Calculated properties

Task: estimate the DFT-r2SCAN result for orthorhombic Mg4 Si4 Sr3 (space group #71).
Answer: modulus of rigidity (G) 43 GPa and E-modulus 100 GPa

Q: What does DFT-r2SCAN give for the (110) cubic C1 Mn4 surface (space group #221)?
A: The E$_{vac}$ − E$_F$ is 3.81 eV.